Crystal, Space group, Case, Theory, Remark, Result
Au₆RhBa₁₂, "R3̄, #148", gold-197 Mössbauer spectra, r2SCAN meta-GGA, -, Au quadrupole splitting 1.63 mm/s; main component Vzz of the EFG tensor at Au 13.7 ×10²¹ V/m²; η of the EFG at Au 0.89
CoFe₂P, "I4̄, #82", -, r²SCAN + spin-orbit coupling, -, magnetocrystalline anisotropy K -0.28 MJ/m³; magnetic anisotropy energy (MAE) -0.026 meV per magnetic atom
Fe3Ni3Pd2, Pmmm, -, r²SCAN + spin-orbit coupling, -, μ_orb of Pd (spins ∥ b) 0.029 μ_B; orbital moment per Pd atom (M ∥ a) 0.029 μ_B
Rh₃FeZr₈, "C222, #21", -, r²SCAN + spin-orbit coupling, -, μ_orb of Fe (spins ∥ b) 0.053 μ_B; orbital magnetic moment of iron with spins along c 0.049 μ_B
Al₇Sr₆O₁₆, "I4̄3d, #220", 300 K, r2SCAN meta-GGA, -, phonon frequency below which 50% of the heat is carried for a grain size of 100 nm 51 cm^-1; phonon frequency below which 90% of the heat is carried for a grain size of 100 nm 147 cm^-1
Ni₂Sr₂Ge, "R3̄m, #166", -, r²SCAN+rVV10, -, "unscreened plasma frequency 4.05 eV; Fermi velocity vF (rms) 5.27 ×10⁵ m/s; product of electrical resistivity ρ and carrier mean free path λ 17.0 ×10⁻¹⁶ Ω m²; ωp,min 2.03 eV; maximum plasma energy ħω_p 4.75 eV; ρλ along the most favorable axis 12.8 ×10⁻¹⁶ Ω m²"
Cu₂P₇, "C2/m, #12", "substitutional O on the P site (O_P), 8j, frac. coords. 0.12 0.34 0.17", DD-RSH-CAM, further charges may be stable, trap level Et − Ev (-1/0) 0.86 eV; trap depth Ec − Et (-1/0) 0.42 eV
IrNi₄La, "Cmmm, #65", iridium-193 Mössbauer spectra, r2SCAN meta-GGA, -, Ir quadrupole splitting -4.18 mm/s; main component Vzz of the EFG tensor at Ir -24.7 ×10²¹ V/m²; η of the EFG at Ir 0.78
PdIrLa₄, "C2/c, #15", iridium-193 Mössbauer spectra, r2SCAN meta-GGA, -, Ir quadrupole splitting -4.70 mm/s; main component Vzz of the EFG tensor at Ir -28.9 ×10²¹ V/m²; η of the EFG at Ir 0.58
TiO₂ (101) [P4₂/mnm]/orthorhombic PbBr₂ (001) interface, -, -, r²SCAN+rVV10 with HSE06 band edges, this method missed its lab check, conduction band offset (film relative to the substrate) -0.38 eV
HfZrCo2Zn, Imm2, -, r²SCAN + spin-orbit coupling, -, magnetocrystalline anisotropy K 0.10 MJ/m³; magnetic anisotropy energy (MAE) 0.025 meV per magnetic atom
Cr2NiRu, P4/mmm, -, r²SCAN + spin-orbit coupling, -, orbital magnetic moment of chromium with spins along c -0.007 μ_B; orbital moment per Cr atom (M ∥ a) -0.004 μ_B